Calculated properties

B3LYP-D4/C-PCM with no outer waters predicts that [TiF$_{2}$(H$_{2}$O)$_{4}$]+ in aqueous media (S = 1/2 state in an octahedral environment) has a bond length from Ti to F of 1.862 Å, a shortest bond length from Ti to water of 2.124 Å and a longest bond length from Ti to water of 2.192 Å.
B3LYP-D4/C-PCM with no outer waters predicts that aqueous-phase [TiF(OH)$_{4}$]− (singlet, trigonal-bipyramidal structure) has a bond length from Ti to F of 1.904 Å, a shortest bond length from Ti to hydroxide of 1.876 Å and a longest bond length from Ti to hydroxide of 1.894 Å.
B3LYP-D4/C-PCM with no outer waters gives aqueous [TiF(H2O)5]³⁺ (octahedral, singlet) a bond length from Ti to F of 1.748 Å, a shortest bond length from Ti to water of 1.974 Å and a longest bond length from Ti to water of 2.034 Å.